Simulation summary

CH3NH2* dissociation to CH2NH2* + H* on Si-terminated IrSi(011) (cell axes ordered b < a < c) / rev-vdW-DF2 / length of the breaking C-H bond in the transition state: 1.48 angstrom / magnitude of the imaginary frequency at the transition state in the rigid-slab approximation: 975 1/cm / net Bader charge of the adsorbate at the transition state: -0.08 e / ΔZPE‡ (forward): -0.17 eV
amorphous oxide of Ga and Zn in the atomic ratio 1:1, O atom (bonded to 2 Ga and 1 Zn; 3.69 Å from the defect) at interstitial H (charge -1; as H on metal; nearest metals Zn at 1.6 Å, Ga at 2.2 Å, Ga at 2.4 Å, Ga at 2.9 Å and Ga at 3.0 Å) / DFT (r2SCAN) (remark: not checked against measurements; a learned potential made the glass; usually not the lowest form at this charge; without the cell's charged background, about 0.2 eV higher per unit of positive charge; with the core hole its sign may differ) / O 1s XPS binding energy shift (initial-state approximation) referenced to the mean of all O sites in the defect-free film: -0.32 eV / change in the atom's initial-state O 1s binding energy on introducing the defect: 0.06 eV
gas-phase dissociation Al(MeCp)Me2 → AlMe2 + MeCp / r2SCAN-D4//ωB97X-D3(BJ) (remark: not checked against measurements) / BDE(0 K): 3.16 eV
amorphous oxide of In and Zn in the atomic ratio 1:3, O atom (bonded to 1 In and 3 Zn at 1.88 to 2.21 Å), pristine, quenched model 3 / r2SCAN with semicore states (remark: such values missed their lab check; a learned potential made the glass) / ¹⁷O QCC (C_Q): -2.81 MHz